When Mo substituting for W in WFeCo2 (space group P4/mmm) (1 in 8) is calculated with SCAN (remark: doubtful: it includes the strain energy of another functional's geometry), the substitution energy is 0.19 eV.
When Li substituting for Pd in TiPd2 (space group I4/mmm) (1 in 18) is calculated with DFT-LDA (remark: doubtful: it includes the strain energy of another functional's geometry), the substitution energy is 0.37 eV.
When Cl substituting for O (next to 2 Ir and 1 W) in IrWO5 (space group Amm2) (1 in 20) is calculated with r2SCAN meta-GGA, the substitution energy is 2.15 eV.
When substitutional Al on the Zn site (site 2 of 4) in triclinic Zn4Hg2S3Se3 (space group P1) (1 out of 8) is calculated with r2SCAN meta-GGA, the substitution energy is 0.56 eV.
When substitutional Pt on the Pd site (13-fold site) in orthorhombic Pd3B (space group Pnma) (1 out of 24) is calculated with HSE06 hybrid DFT (remark: doubtful: it includes the strain energy of another functional's geometry), the substitution energy is -0.02 eV.
When substitutional Pb on the Mo site (next to 4 Nb and 4 Ta) in orthorhombic ordered Ta0.25Nb0.75Mo (space group Pmmm) (1 out of 16) is calculated with AM05 (remark: doubtful: it includes the strain energy of another functional's geometry), the substitution energy is 1.96 eV.
When Nb substituting for V in LaVO4 (space group P21/c) (1 in 4) is calculated with r²SCAN+rVV10, the substitution energy is -0.15 eV.
When substitutional In on the Mg site in trigonal CuYMgP2 (space group P3m1) (1 out of 9) is calculated with DFT-LDA (remark: doubtful: it includes the strain energy of another functional's geometry), the substitution energy is 1.68 eV.
When substitutional Hg on the Zn site (site 2 of 2) in hexagonal Zn3Pd5Sr4 (space group P-6m2) (1 out of 9) is calculated with DFT (PBEsol), the substitution energy is -0.18 eV.
We ran MACE-MPA-0 (machine-learned potential) on Bi substituting for Mo (site 2 of 2) in ZrMo2ReS8 (space group Pmm2) (1 in 4) (remark: doubtful: it includes the strain energy of another functional's geometry) and found that its substitution energy is 4.01 eV.
When substitutional Se on the O site (next to 2 Cu) in orthorhombic Sr2CuO3 (distrontium cuprate) (space group Immm) (1 out of 15) is calculated with r²SCAN+rVV10 (remark: doubtful: it includes the strain energy of another functional's geometry), the substitution energy is 4.20 eV.
When substitutional O on the N site in cubic In2Zr6N (space group Fm-3m) (1 out of 4) is calculated with DFT (PBEsol), the substitution energy is -1.82 eV.
When Mn substituting for V in NbVO5 (space group Pnma) (1 in 4) is calculated with DFT-LDA (remark: doubtful: it includes the strain energy of another functional's geometry), the substitution energy is 4.03 eV.
We ran HSE06 hybrid DFT on substitutional In on the Sn site (site 1 of 3) in hexagonal Sn6Nb6Ca (space group P6/mmm) (1 out of 12) and found that its substitution energy is 0.73 eV.
When substitutional P on the Si site (site 11 of 11) in monoclinic ordered Ge0.3125Si0.6875 (space group Cm) (1 out of 22) is calculated with HSE06 hybrid DFT, the substitution energy is 0.53 eV.
We ran DFT-LDA on Ge substituting for N (3-fold site) in HgCN2 (space group P21/c) (1 in 16) (remark: doubtful: it includes the strain energy of another functional's geometry) and found that its substitution energy is 1.42 eV.
We ran PET-OMat-S (machine-learned potential) on substitutional Pt on the Cu site (site 2 of 3) in orthorhombic Cu5PdY6 (space group Cmmm) (1 out of 15) and found that its substitution energy is -1.99 eV.
When substitutional P on the Ge site (site 1 of 8) in trigonal SnGe8Si3 (space group P3m1) (1 out of 32) is calculated with r2SCAN meta-GGA, the substitution energy is 0.43 eV.
When Bi substituting for Sb (next to 6 Se) in Sb2Se2Te (space group R3m) (1 in 14) is calculated with rVV10, the substitution energy is -0.34 eV.
When Cd substituting for Al in Hf3AlN (space group Cmcm) (1 in 6) is calculated with DFT (PBEsol), the substitution energy is 0.97 eV.
We ran HSE06 hybrid DFT on substitutional Ni on the Zn site in monoclinic Zn2Pt7Sr3 (space group C2/m) (1 out of 6) and found that its substitution energy is 1.28 eV.
When substitutional Ga on the In site (site 3 of 3) in monoclinic ordered In0.5Al0.5Sb (space group Pm) (1 out of 12) is calculated with r2SCAN meta-GGA, the substitution energy is 0.06 eV.
We ran DFT-LDA on substitutional Be on the Fe site (next to 4 Al and 4 Fe) in cubic Fe3Al (triiron aluminide) (space group Fm-3m) (1 out of 24) (remark: doubtful: it includes the strain energy of another functional's geometry) and found that its substitution energy is 0.09 eV.
We ran HSE06 hybrid DFT on substitutional Pb on the Sb site in tetragonal ordered SrPd2P1.5Sb0.5 (space group P-4m2) (1 out of 4) and found that its substitution energy is 0.66 eV.
When substitutional Bi on the Ta site (site 2 of 2) in tetragonal MoW4Ta3 (space group P4/mmm) (1 out of 12) is calculated with DFT (PBEsol), the substitution energy is 3.54 eV.
When substitutional Cd on the In site in orthorhombic InZnCa (space group Pnma) (1 out of 8) is calculated with PET-MAD-S 1.6 (machine-learned potential), the substitution energy is 0.43 eV.
When substitutional Ge on the Bi site in cubic BiBa3O (space group Pm-3m) (1 out of 8) is calculated with r²SCAN+SOC (remark: doubtful), the substitution energy is 0.83 eV.
When substitutional P on the S site (site 3 of 3) in trigonal PtTiS3Se (space group P3m1) (1 out of 12) is calculated with MACE-MPA-0+D3(BJ) (machine-learned potential), the substitution energy is 1.63 eV.
When substitutional Al on the Ga site in trigonal GaSrSiH (space group P3m1) (1 out of 9) is calculated with HSE06 hybrid DFT (remark: doubtful: it includes the strain energy of another functional's geometry), the substitution energy is -0.09 eV.
We ran BEEF-vdW on substitutional Ga on the In site in Bi2Te3-type indium(III) telluride (1 out of 14) (remark: doubtful: it includes the strain energy of another functional's geometry) and found that its substitution energy is 0.24 eV.
When substitutional Mn on the Si site in orthorhombic CdCu2SiS4 (space group Pmn21) (1 out of 4) is calculated with optPBE-vdW (remark: doubtful: it includes the strain energy of another functional's geometry), the substitution energy is 0.76 eV.
When substitutional Al on the Ge site in trigonal Sr3Ga3Ge2TaO14 (space group P321) (1 out of 4) is calculated with AM05 (remark: doubtful: it includes the strain energy of another functional's geometry), the substitution energy is -0.69 eV.